{"formula": "cubic gallium vanadate", "sg": "F-43m, #216", "xc": "PET-OMat-S+D3(BJ) (machine-learned potential)", "minimum optical phonon frequency ω_min at the Γ point (imaginary modes negative) [1/cm]": -53.51}
{"formula": "tetragonal La5YAu4Ag2", "sg": "I4mm, #107", "xc": "DFT (r2SCAN)", "length of lattice vector a [Å]": 5.314, "c [Å]": 22.54, "density [g/cm3]": 9.327, "average nearest-neighbor distance [Å]": 3.197}
{"formula": "Cd2Mg2S3Se", "sg": "Pmm2", "xc": "hybrid DFT (HSE06)", "remark": "without LO-TO splitting", "ω_max(Γ) [1/cm]": 373}
{"formula": "hexagonal Ba2AgCuBi2", "sg": "P-6m2, #187", "xc": "hybrid DFT (HSE06)", "minimum optical phonon frequency ω_min at the Γ point (imaginary modes negative) [1/cm]": 45.66}